InBSb2 (space group P-4m2) | revTPSS (remark: doubtful) | density of states within about 0.2 eV of the Fermi level 0.125 states/eV per atom
N2VW (space group #44), -3% axial strain along [100] at fixed cross-section | DFT-r2SCAN | density of states within about 0.2 eV of the Fermi level 0.478 states/eV per atom | mean Fermi velocity 4.310 10⁵ m/s | energy relative to the unstrained cell 20.54 meV/atom | uniaxial stress, positive in tension -23.78 GPa
WC (space group P63mc) | DFT-r2SCAN | density of states within about 0.2 eV of the Fermi level 0.233 states/eV per atom | mean Fermi velocity 3.524 10⁵ m/s
PtMn2 (space group Immm), on the lattice of PtNi2 | DFT (LDA) | density of states within about 0.2 eV of the Fermi level 1.474 states/eV per atom | mean Fermi velocity 2.767 10⁵ m/s | largest spin moment on one atom 0.000 μB
gamma-Nb4N3 (space group I4/mmm), -1.6% biaxial strain in the (001) plane | DFT-PBE | density of states within about 0.2 eV of the Fermi level 0.372 states/eV per atom
CaCd4Sb4Ti (space group #10), uniaxial [010] strain of -2.4% | DFT-PBEsol | density of states within about 0.2 eV of the Fermi level 0.417 states/eV per atom | spin polarisation near the Fermi level 78.54 % | largest spin moment on one atom 1.299 μB | energy relative to the unstrained cell 2.114 meV/atom | uniaxial stress, positive in tension -0.997 GPa
CrSi2 (space group I4/mmm) | DFT-PBEsol (remark: doubtful) | density of states within about 0.2 eV of the Fermi level 0.108 states/eV per atom
NbMo2CN2 (space group P3m1), +4.5% shear strain between [0001] and [11-20] | DFT-PBE | density of states within about 0.2 eV of the Fermi level 0.322 states/eV per atom | energy relative to the unstrained cell 11.54 meV/atom | shear stress 7.848 GPa
ordered W0.5Mo0.5N (space group #164), (0001) biaxial strain, ε_∥ = +2%, ε_⊥ = 0 | DFT-PBEsol | density of states within about 0.2 eV of the Fermi level 0.473 states/eV per atom | mean Fermi velocity 6.869 10⁵ m/s
BiO3Rb (space group #221), uniaxial [110] strain of -2.4% | LAK | density of states within about 0.2 eV of the Fermi level 0.322 states/eV per atom
LiMg (space group #187), (10-10) biaxial strain, ε_∥ = +1.5%, ε_⊥ = 0 | DFT-PBE | density of states within about 0.2 eV of the Fermi level 0.487 states/eV per atom | mean Fermi velocity 8.289 10⁵ m/s | energy relative to the unstrained cell 1.379 meV/atom | mean in-plane stress, positive in tension 0.785 GPa
Ni4GeSi3 (space group R3) | DFT (LDA) | density of states within about 0.2 eV of the Fermi level 0.331 states/eV per atom
CuZr (space group #221), (111)-plane biaxial strain: +1% | LDA+SOC (remark: doubtful: the average over energy may be far from the value at the Fermi level itself, and can even change the other way) | density of states within about 0.2 eV of the Fermi level 1.370 states/eV per atom
Nb2O6PbTa (space group #38) | DFT (LDA) (remark: doubtful) | density of states within about 0.2 eV of the Fermi level 0.329 states/eV per atom
TiTaSiGe (space group Pmmn), +2.4% biaxial strain in the (100) plane, other dimensions held | DFT-r2SCAN | density of states within about 0.2 eV of the Fermi level 0.424 states/eV per atom | energy relative to the unstrained cell 17.78 meV/atom | mean in-plane stress, positive in tension 7.308 GPa
Cd4P2Se (space group #187), at the lattice parameters of Cd4As2Se | DFT-r2SCAN | density of states within about 0.2 eV of the Fermi level 0.056 states/eV per atom
N3TaW2 (space group #38), (100)-plane biaxial strain: +1.5% | DFT-PBEsol | density of states within about 0.2 eV of the Fermi level 0.464 states/eV per atom | energy relative to the unstrained cell 10.27 meV/atom | mean in-plane stress, positive in tension 10.42 GPa
C2Mo3N2Nb (space group #156) | DFT-r2SCAN | density of states within about 0.2 eV of the Fermi level 0.272 states/eV per atom
B2 RuTa | DFT-r2SCAN | density of states within about 0.2 eV of the Fermi level 1.470 states/eV per atom | mean Fermi velocity 3.157 10⁵ m/s
NbMoN2 (space group P-3m1), -4.5% uniaxial strain along [0001], other dimensions held | DFT (LDA) | density of states within about 0.2 eV of the Fermi level 0.375 states/eV per atom | mean Fermi velocity 6.166 10⁵ m/s
Ba2NbO6Sn (space group #123) | SCAN (remark: doubtful: the k-mesh, or the interpolation on it, may be too coarse) | density of states within about 0.2 eV of the Fermi level 0.246 states/eV per atom
Ge9Pb (space group #160) | DFT-PBEsol | density of states within about 0.2 eV of the Fermi level 0.090 states/eV per atom
Ca2TiMoO6 (space group Fm-3m) | DFT-r2SCAN | density of states within about 0.2 eV of the Fermi level 0.334 states/eV per atom
FeNi3 (space group #166), (0001)-plane biaxial strain: -2% | DFT-PBE | density of states within about 0.2 eV of the Fermi level 1.190 states/eV per atom | mean Fermi velocity 2.818 10⁵ m/s | spin polarisation near the Fermi level -57.87 % | largest spin moment on one atom 2.272 μB [expt.: unstrained FeNi3 (Cu3Au type (L1_2), Pm-3m): ordered moment 2.97 μB (for Fe, 298 K, neutron diffraction and magnetization)]